Computed values

[HSE06] O-site N with added F close to the a-Al2O3/a-InGaZnO4 interface, 0.2 Å into the a-InGaZnO4 from interface 1 (remark: one site in one model; its depth differs with its charge; this method missed its lab check): isotropic hyperfine coupling constant A_iso of the 14N nucleus with the most spin density, charge state +3 = 13.5 MHz